{"formula": "HCOOH* → CHOH* + O* on Ru(0001) at a precoverage of 1.3 COD per nm²", "case": "1.59 nm² cell, cod: 1,5-cyclooctadiene", "xc": "harmonic transition-state theory on rev-vdW-DF2", "remark": "this method missed its lab check on clean surfaces' barriers", "decadic logarithm of the forward rate coefficient in s⁻¹ at 200 °C": 5.9, "decadic logarithm of the forward rate coefficient in s⁻¹ at 300 °C": 7.0, "decadic logarithm of the forward rate coefficient in s⁻¹ at 400 °C": 7.7}
{"formula": "reaction Ir(EtCp)(chd)* + O* → Ir(cyclo[C(CHCH3)CHCHCHCH])(chd)* + OH* on Ir(111) precovered with 5.0 O per nm²", "case": "1.61 nm² cell, chd: 1,3-cyclohexadiene", "xc": "harmonic transition-state theory on RPBE//rev-vdW-DF2", "remark": "an adsorbed state may be short-lived; may be too fast, as any rise to the separated fragments isn't counted", "log10 of the forward rate constant in s⁻¹ at 200 °C, per site at unit coverages": 0.5, "log10 of the forward rate constant in s⁻¹ at 300 °C, per site at unit coverages": 2.7, "log10 of the forward rate constant in s⁻¹ at 400 °C, per site at unit coverages": 4.3}